First-principles data

compound & method & remark & reaction energy E_rxn, non-interacting separate adsorbates [eV] \\
\hline
loss of one H atom from adsorbed N₂H₄ to the Ru(0001) surface, leaving NH₂NH* and H* & r2SCAN+rVV10//rev-vdW-DF2 & not checked against measurements & -0.81 \\
loss of one H atom from adsorbed CCHCHCHCCC to the Mo(110) surface, leaving CCCHCHCCC* and H* & r2SCAN+rVV10//rev-vdW-DF2 & not checked against measurements & -0.63 \\